Calculated properties

Mg2GeSiO6 (P21/c) / SevenNet-l3i5+D3(BJ) (machine-learned potential) / compression modulus: 205 GPa
Li4MgCdCo2N4 (Pm) / DFT-r2SCAN (remark: not the ground state) / compression modulus: 115 GPa
Pt3Al3NbTi (Pmm2) / DFT-HSE06 / compression modulus: 174 GPa
Ni4Ti3ZrGe4 (P-43m) / PBE0 / compression modulus: 162 GPa